Simulation summary

[HSE06-D3(BJ)//r2SCAN+rVV10] OH-terminated amorphous SiO2 (4.1 OH nm⁻²), reaction C4H11O2Si* + H* → C4H10 + H2O2Si* at a full inhibitor layer of butyltrihydroxysilane (bound by Si(nBu)(OH)3 + H* → SiC4H11O2* + H2O; 2.8 per nm²), 1.45 nm² cell (remark: r2SCAN+rVV10 missed its lab check on layers' densities and losses; one patch of a glass that a learned potential made; the slab has a lower form): energy of reaction to the adsorbed products = -0.94 eV, reaction energy after desorption of the gaseous product = -0.54 eV, product desorption energy = 0.40 eV
[rev-vdW-DF2] Al(acac)(CH3)2 on the Mo(110) surface, acac: acetylacetonate (remark: some starts fell apart, so it may be short-lived): ZPE change on adsorption = -0.11 eV, net charge of the adsorbed species by Bader analysis = -1.26 e, ΔΦ_ads at an area of 1.75 nm² per adsorbate = -0.60 eV, maximum harmonic vibrational wavenumber of the adsorbate = 3065 cm^-1
[optB88-vdW//rev-vdW-DF2] Ni(CH2CHCH2)(CH2CHCH)* decomposition to Ni(CH2CHCH2)* + CH2CHCH* on an Ni-terminated δ-Ni2Si(100) slab with axes labelled so that b < a < c (remark: the same calculation in rev-vdW-DF2 missed its lab check; the saddle has no imaginary mode on a rigid slab): barrier height from the adsorbed reactant to the transition state = 0.37 eV
[PBEsol] polar Pca2₁ Hf0.5Zr0.5O2 containing Y on 6.25% of cation sites together with compensating O-site vacancies on 1.56% of O sites, clamped to the polar phase's (001) plane at +2% biaxial strain, in its own lowest orientation, one quasi-random Hf15Zr15Y2O63 cell (remark: not checked against measurements): minimum pseudocubic lattice parameter = 4.990 Å, median of the three pseudocubic lattice parameters = 5.151 Å, longest pseudocubic lattice parameter = 5.358 Å
[RPBE on rescaled r2SCAN geometries] NbAs (niobium arsenide) (I4_1md), freestanding 1.18-nm-thick (001)-oriented thin film, 8 atomic layers, unlike faces with the top one Nb-terminated, with 8.3 Cl atoms/nm² adsorbed in an ordered layer on the top face (remark: this method missed its lab check on elements' work functions): (Φ_top + Φ_bottom)/2 = 5.11 eV
[RPBE//rev-vdW-DF2] the reaction SiF3* → SiF2* + F* on Rh(111) (remark: not checked against measurements): reaction energy for separately adsorbed reactants and products = 1.19 eV
[r2SCAN] monoclinic HfO2 (P21/c), Nb on Hf's site next to Si on Hf's site, charge +1, C1 symmetry, atom: the defect's Si, with 4 O as neighbours: largest eigenvalue of the on-site force-constant matrix (all other atoms held fixed) = 40.8 eV/Å², on-site IFC (intermediate axis, other atoms fixed) = 37.1 eV/Å², lowest eigenvalue of the single-atom Hessian (all other atoms frozen) = 26.2 eV/Å²
[transition-state theory on rev-vdW-DF2//r2SCAN+rVV10] clean W(110), reaction [C5H4N]* + HfCp2Me2 → Me* + [C5H4N]Hf(C5H5)2Me* (HfCp2Me2 = bis(cyclopentadienyl)dimethylhafnium) at a full inhibitor layer of pyridine (bound by pyridine → C5H4N* + ½ H2; 4.7 per nm²), less one molecule per cell,, 1.48 nm² cell, gas at 10 Pa (remark: not checked against measurements; from a constrained structure, not a true saddle; with estimated vibrations): Arrhenius Ea of the reaction from the adsorbed state at 250 °C = 1.85 eV, log k (base 10, k in s⁻¹) for the surface reaction from the adsorbed state at 250 °C = -7.8, log10(k_−1/s⁻¹) for the reverse step at 250 °C = 1.9, base-10 logarithm of the per-site forward rate in s⁻¹ at 250 °C, assuming no reverse reaction = -12.6
[DD-r2SCAN] HfSiO4 (hafnium silicate) (I4_1/amd), boron atom occupying a silicon lattice site paired with an oxygen monovacancy, in its lowest form at each charge (remark: the supercell may bias an open shell's anisotropy; not checked against measurements): P_min (q = 0), lowest principal value of the elastic dipole tensor Pij (P > 0 for expansion) = -12.8 eV, intermediate principal elastic dipole component, charge 0 (sign convention: positive = expansive) = -8.0 eV, largest eigenvalue of the defect force-dipole tensor at charge 0 (positive when the defect expands the lattice) = -3.6 eV
[PBE0-D3(BJ)//ωB97X-D3(BJ)] ionizing collision of an electron with a free PH2Br molecule producing PH2 + Br⁺ + 2e (remark: not checked against measurements): 0 K thermochemical limit for the reaction = 14.49 eV
[ωB97M-V/SMD//B3LYP-D4 with 12 explicit outer waters plus a DLPNO-CCSD(T) correction found without them] proton dissociation step [Ga(C2H3O2)(H2O)5]^2+ <=> [Ga(C2H3O2)(OH)(H2O)4]^+ + H^+ in water, ligand, in any protonation state: acetate (remark: the same calculation in ωB97M-V/SMD missed its lab check; the method's mean absolute error on like measurements is 1.9 log units; a structure keeps a stray imaginary mode): −log Ka at 25 °C = 3.8
[binary-encounter-Bethe (BEB) theory on Hartree-Fock orbitals with an ωB97M-V threshold] gaseous TaF4(NHtBu), name: (tert-butylamido)tetrafluorotantalum (remark: not checked against measurements; Hartree-Fock's electronic state may differ from DFT's): k_ion (Maxwellian electrons, kBT = 2 eV) = 1.5e-16 m³/s, k_ion (Maxwellian electrons, kBT = 3 eV) = 1.6e-15 m³/s, k_ion (Maxwellian electrons, kBT = 5 eV) = 1.4e-14 m³/s, k_ion (Maxwellian electrons, kBT = 10 eV) = 9.2e-14 m³/s
[CCSD(T)//ωB97X-D3(BJ)] gas-phase dissociative electron attachment e⁻ + Hacac → CH3C(CH)OH + CH3CO⁻, parent molecule: acetylacetone (enol) (remark: not checked against measurements): 0 K thermochemical limit for the reaction = 4.25 eV
[HSE06 on r2SCAN geometries] amorphous In-Ga-Zn oxide (In:Ga:Zn = 1:1:2), O atom (neighbours Zn at 1.88 Å (which has 4 O), In at 2.18 Å (6 O), In at 2.18 Å (6 O), In at 2.27 Å (6 O); 2.42 Å from the defect) with the most spin in its sphere at interstitial H (charge 0; as H on metal; nearest metals Zn at 1.7 Å, In at 1.8 Å, Zn at 2.7 Å, Ga at 3.3 Å and In at 3.4 Å) (remark: a learned potential made the glass; the structure isn't a minimum in HSE06; this form is never the stable one in HSE06): atomic s spin population ρs in the PAW sphere = 0.005 electrons, spin-up minus spin-down p occupancy of the atom's PAW sphere = 0.258 electrons
[r2SCAN with half a core hole] low-density a-InGaZnO4 model with ρ = 5.53 g·cm⁻³, mean spectrum of 8 random O atoms, defect-free, quenched sample 1, 1 eV broadening, energy scale calibrated to ZnO's measured peak (remark: such values missed their lab check; a learned potential made the glass): oxygen K-edge XAS onset (0.25 Mb cross-section threshold) = 531.60 eV, O K-edge absorption centroid position in the 528–548 eV window = 538.63 eV, O K-edge XAS peak position (1st of 2 peaks) = 534.6 eV, O K-edge photoabsorption peak location (no. 2 of 2) = 538.9 eV
[ωB97X-D3(BJ)] gaseous Ir(C4H6)⁺, singlet, cation of: (butadiene)iridium: shortest distance from the central iridium atom to a ligand carbon atom = 2.060 Å, maximum Ir–C distance (central atom to ligand) = 2.074 Å
[r2SCAN] wurtzite GaN with Mg on 16.7% of the cation sites and Nb on 8.33% of the cation sites, stress-free, one quasi-random Ga36Mg8Nb4N48 cell (remark: not checked against measurements): piezoelectric coupling coefficient kt^2 = 3.0 %
[optB88-vdW//rev-vdW-DF2] the reaction Al(C2H5)2(dmap)* → Al(C2H5)(dmap)* + C2H5* on Al-terminated θ-CuAl2(001), dmap: 1-dimethylamino-2-propoxide (remark: the same calculation in rev-vdW-DF2 missed its lab check; the barrier may be far too high, as the path may not begin at the reactant's lowest pose): barrier height from the adsorbed reactant to the transition state = 1.03 eV, transition-state level on the energy profile, with the gas-phase reactant as zero = -0.90 eV
[PBEsol] Ga2O3 (C2/m), β-gallia-type structure, axes b < c < a, β = 104°, in hydrostatic tension (remark: past the first instability in r2SCAN): hydrostatic tensile stress at a mean linear strain of 4% = 15.4 GPa, hydrostatic tensile stress at a mean linear strain of 4.5% = 16.6 GPa, hydrostatic tensile stress at a mean linear strain of 4.8% = 16.9 GPa
[r2SCAN+rVV10] 2H-WSe2 (P63/mmc), Fe on W's site (remark: this charge state isn't settled): iron Bader net charge at a total defect charge of 0 = 0.71 e
[r2SCAN] ZnO (zinc oxide), nitrogen interstitial, net spin 2 μB at charge +1 and 1 μB at charge 0 (remark: this method missed its lab check): ε(+1/0) − Ev = 1.14 eV, donor ionization energy (+1/0) = 0.12 eV
[transition-state theory on r2SCAN+rVV10] non-crystalline Si3N4 with 4.3 surface NH2 and 4.3 surface NH per square nanometer, reaction B2H6 → B2H6* (in which its B-H bond parts), 1.16 nm² cell, gas at 10 Pa (remark: this method missed its lab check on sticking probabilities; its edge-sharing tetrahedra may be unusually reactive; one patch of a glass that a learned potential made; other bonds change too; the slab has a lower form): log10(k_−1/s⁻¹) for the reverse step at 250 °C = 7.0
[r2SCAN-D4//ωB97X-D3(BJ)] reaction WO2Cl2(g) + e⁻ → WOCl2(g) + O⁻(g) (remark: not checked against measurements; a ground state's spin is unsure): 0 K thermochemical limit for the reaction = 5.84 eV
[ωB97M-V/C-PCM//B3LYP-D4] the aqueous cleavage of the Si-Si bond of Si(OSiH3)(SiH3)(OH)-SiH3 (a cluster model of silicon with oxygen) by HF, 3 further explicit waters, etchant at 1 mol/L, associative path (remark: this method missed its lab check): Gibbs free energy barrier at 25 °C (largest rise from the reactants or any preceding minimum) = 84.2 kJ/mol, common logarithm of the transition-state theory (TST) rate per bond per second in 1 molar etchant at 25 °C = -2.0